Computed values

Calculations on a free-standing (-111) film of 3 cation layers cut from monoclinic (P21/c) ZrO2 (in-plane lattice relaxed, with areas as cut, bare) with r2SCAN+rVV10 (remark: not checked against measurements) yield a lower principal in-plane strain from the bulk's lattice (positive if tensile) of -2.32 %, a higher principal in-plane strain from the bulk's lattice (positive if tensile) of -0.50 % and an energy gained by relaxing the in-plane lattice of 21.9 meV per cation.
With r2SCAN+rVV10, we obtain for a free-standing rhombohedral (R3) HfO₂(111) slab with 5 cation layers (indexed on a 5.1 × 5.1 × 5.1 Å cell, in-plane lattice relaxed, with areas as cut, bare, faces named by its polarization as cut) (remark: not checked against measurements; the film left that phase as it relaxed, and what it became depends on the search) a lower principal in-plane strain from the bulk's lattice (positive if tensile) of -1.35 %, a higher principal in-plane strain from the bulk's lattice (positive if tensile) of 1.03 % and an energy gained by relaxing the in-plane lattice of 5.9 meV per cation.